DFT results

Formula; System; Theory; Remark; U_eff (q = +1) [eV]
interstitial C near the interface of SiO2 on 4H-SiC(1-100); 0.6 Å into the amorphous SiO2 from interface 2, bonded to 1 O + 1 Si at charge +2, bonded to 3 Si at charge -2; r2SCAN; "one site in one model; the same calculation in HSE06 missed its lab check"; 1.19